Simulation summary

MgTi4O8 (R-3m), +1.5% biaxial strain in the (0001) plane by DFT-LDA → near-Fermi-level density of states (DOS, window half-width ≈ 0.4 eV) 0.333 states/eV per atom, strain energy 5.010 meV atom⁻¹, mean in-plane stress σ_∥ (positive = tensile) 4.999 GPa
Pb₂ZrHfO₆ (R3m) by MACE-MPA-0 (machine-learned potential) → Voigt–Reuss–Hill shear modulus 57.28 GPa, E_Hill 149.3 GPa, total-energy difference E − E_P4/mmm -42.62 meV atom⁻¹
LuFe₆Sn₆ (P6/mmm) by DFT (PBE) → magnetic moment 0.0 μB/atom
InGaO₃ (R3c), uniaxial [112̄0] strain of -0.8% by DFT (PBEsol) → computed min. direct gap 1.779 eV [observed: unstrained InGaO3 (β-Ga2O3 type, C2/m): band gap = 3.3 eV (approximate)]
CoNi₃Si₈ (P4/mmm) by SevenNet-l3i5 (machine-learned potential) → average volume per atom 13 A^3/atom
LiNiP₂O₇ (C2), (100) plane strained biaxially by +0.8% by HSEsol → magnetic moment 0.1 μB/atom
Sc₅GaN₆ (C2/m) by SevenNet-0+D3(BJ) (machine-learned potential) → E_form -1.8 eV per atom
RuCoNi (P2₁/m), (100) plane strained biaxially by +1.5%, remaining dimensions unchanged by DFT (PBEsol) → near-Fermi-level density of states (DOS, window half-width ≈ 0.2 eV) 1.452 states/eV per atom, DOS spin polarization near E_F -16.92 %, largest local spin magnetic moment μ_spin 1.203 μB, strain energy 9.249 meV atom⁻¹, mean in-plane stress σ_∥ (positive = tensile) 8.298 GPa
FeGeSi (Ima2), spins alternating (110) planes by DFT (PBEsol) → largest local spin magnetic moment μ_spin 0.000 μB, ΔE relative to the FM-initialized calculation 71.04 meV per Fe atom
BeZnSeTe (Pmm2) by r2SCAN+D3(BJ) → computed min. direct gap 1.831 eV
Mg₂SSe (R3̄m), (112̄0) plane strained biaxially by +2.4%, remaining dimensions unchanged by mBJ (remark: doubtful) → electron effective mass m* 0.36 m0
chalcopyrite zinc tin arsenide (I4̄2d) by SevenNet-l3i5 (machine-learned potential) → bulk modulus K 50 GPa